Simulation summary

Within rVV10, TiMoRu₃Ir₃ (space group P4mm) (constrained to the TiMoRu₃Ni₃ lattice) is found to have a DOS within ~0.2 eV of EF of 0.759 states/eV per atom.
Within LDA, AgIn₂Sb (space group Cm) is found to have a DOS within ~0.2 eV of EF of 0.450 states/eV per atom.
Within HSE06, TaPd₅ (space group Cmmm) ((010)-plane biaxial strain: +2.4%) is found to have a DOS within ~0.2 eV of EF of 0.373 states/eV per atom, an energy difference ΔE with respect to the unstrained lattice of 12.44 meV per atom and an average in-plane stress (tensile positive) of 5.107 GPa.
YTiNi₄Ga₂ (space group P6̄m2) (constrained to the YScNi₄Ga₂ lattice) was studied in SOGGA, where its DOS within ~0.2 eV of EF equals 0.759 states/eV per atom.